K3NaAu2As2 in Pm, at p = 4 GPa | r2SCAN | calculated band-gap energy: 1.00 eV
Ta2TiWCo8 in P-4m2, at p = 8 GPa | N12 | calculated band-gap energy: 0.00 eV
Nb3MoAl4 in P-1 | r2SCAN | calculated band-gap energy: 0.00 eV
BaPbScNbO6 in R3 | DD-RSH-CAM | calculated band-gap energy: 4.75 eV